Computed values

CaLaRh (R-3m)
functional: r2SCAN+rVV10
mean Bader basin volume (Ca): 24.6 Å³
mean Bader basin volume (La): 30.5 Å³
mean Bader basin volume (Rh): 38.8 Å³

Ca2Ir2B (Immm)
functional: r2SCAN
electrons per atom (filled shells, Ir 5d): 8.3
band centre from the Fermi level (filled shells, Ir 5d): -2.94 eV
electrons per atom (filled shells, B 2p): 2.7
band centre from the Fermi level (filled shells, B 2p): -4.51 eV

LiAg3Np2S6 (C2/m)
functional: r2SCAN
energy of formation: -1.14 eV/atom

C5H5NICl (P21/m)
functional: r2SCAN+rVV10
electron mass (along b): 3.9 m_e
electron mass (along c): 3.9 m_e
electron mass (normal to the bc plane): 8.0 m_e